Calculated properties

DFT (LDA) gives B2 RuV (No. 221) a DOS near EF (about ±0.4 eV) of 1.626 states/eV per atom.
DFT-PBEsol gives CuGeP2 (I-42d) a calculated Eg of 0.0 eV.
DFT-r2SCAN gives the (100) surface of Ag2GaAl6 (C2/m) (4.2 Å film) an average nearest-neighbor distance ⟨dNN⟩ of 2.819 Å, a height difference between the highest and lowest nuclei in the film of 2.824 Å and a minimum interatomic distance of 2.798 Å.
PET-MAD-S 1.6 (machine-learned potential) gives In4GaTe3Se2 (R3m) a volume per atom of 27 Å3/atom.
r2SCAN+SOC predicts that Ge substituting for P (next to 3 Al and 1 In) in InAl5N3P3 (P3m1) (1 in 12) (remark: doubtful) has an energy of substitution of 1.9 eV.
DFT-HSE06 gives the (110) surface of Fe5WSi4 (P4/mmm) (7.7 Å film) (remark: doubtful: it includes the strain energy of another functional's geometry) a surface formation energy of 2.8 J m-2.
HISS predicts that a (110)-oriented surface of CaPPt (No. 26) (3.8 Å film) has an E_vac − E_VBM of 2.9 eV.
DFT-PBEsol gives a neutral germanium antisite on the hafnium site (Ge_Hf) in ZrSi2-type hafnium digermanide (30-atom cell, Hf-rich) an E_form of 4.2 eV.
PBEsol+D3(BJ) gives a (001)-oriented surface of B₂C₂Mg (No. 58) (9.7 Å film) an E_vac − E_VBM of 5.1 eV.
PBEsol+DMFT predicts that Fe₃Ni₈ (No. 12) has a max. long-lived d moment (PM state) of 2.466 μB and a largest instantaneous d-shell magnetic moment of 2.709 μB.
DFT-HSE06 predicts that a (112̄0)-oriented surface of NiAs-type scandium monotelluride (6.1 Å film) has a DOS near EF (about ±0.2 eV) of 0.449 states/eV per atom.
M06-SX gives a neutral vacancy on the indium sublattice (V_In) (site 1 of 7) in As₃In₇P₄ (No. 8) (42-atom cell) (remark: doubtful: the k-mesh, or the interpolation on it, may be too coarse) a calculated largest energy gap near the Fermi level of 0.472 eV, a total spin moment per cell of 3 μB and a maximum local spin moment of 0.217 μB.
DFT (LDA) predicts that a film with its surfaces parallel to the (001) planes of Mn₂Zn₅ (about 10 Å thick ({11-23} on the underlying hexagonal axes), with Ni for the outermost Mn) has a net magnetic moment μ of 0.6 μB/atom.
PET-MAD-S 1.6 (machine-learned potential) gives La₈S₅Sb₂Se (No. 69) a G_VRH of 35.70 GPa, an E_VRH of 90.95 GPa, a highest Γ-point phonon frequency of the simulation cell of 254.3 cm⁻¹, an alloy formation enthalpy from the Pmmm parent compounds La₄SbSe₃ and La₄SbS₃ of 11.38 meV atom⁻¹, a Poisson's ratio (Hill) of 0.274 and a vL (polycrystal) of 4.415 km/s.
r2SCAN+rVV10 gives Na substituting for Ti (3-fold site) in Ti3AlC2 (P63/mmc) (1 in 24) a DOS near EF (about ±0.4 eV) of 0.352 states/eV per atom.
HISS gives a (100)-oriented surface of Fe₃Pt (No. 139) (3.7 Å film) (remark: doubtful: the run may have ended in a false, metastable or unconverged electronic or spin state) a work function of 4.5 eV.
LDA+U gives V substituting for Ti (5-fold site) in Ti3SiO8 (Cm) (1 in 9) a total spin moment per cell of 1 μB and a maximum local spin moment of 0.979 μB.
DFT-PBEsol predicts that a neutral vacancy on the indium sublattice (V_In) (site 8 of 8) in As₄In₈P₃Sb (No. 160) (48-atom cell) (remark: doubtful: this method may have relaxed the cell to another structure than the given one) has a total spin moment per cell of 0.968 μB and a maximum local spin moment of 0.110 μB.
DFT-r2SCAN predicts that a (101)-oriented surface of AlHf₅Pb₂ (No. 140) (4.9 Å film) has a surface formation energy of 1.5 J m-2.
DFT-r2SCAN gives a neutral vacancy on the cobalt sublattice (V_Co) (site 2 of 3) in Co₇RuSi₈ (No. 146) (32-atom cell) a mean outward relaxation of the nearest neighbours around the defect of -0.033 Å and a maximum atomic displacement in the host lattice of 0.097 Å.
rev-vdW-DF2 gives a neutral vacancy on the selenium sublattice (V_Se) (4-fold site) in CsCu₄Se₃ (No. 123) (32-atom cell, from the pure elements) (remark: doubtful: it includes the strain energy of another functional's geometry) an E_form of 2.2 eV.
N12 gives Cs2Au4AsP (Amm2) (remark: doubtful) a harmonic mean of the directional hole effective masses of 0.177 m_e.
BEEF-vdW predicts that La₂MoO₆ (No. 142) (remark: doubtful: it includes the strain energy of another functional's geometry) has a formation enthalpy of -3.0 eV/atom.
r2SCAN+D3(BJ) predicts that the (010) surface of BaPdCl4 (Pbcn) (6.2 Å film) has an E_vac − E_VBM of 5.9 eV.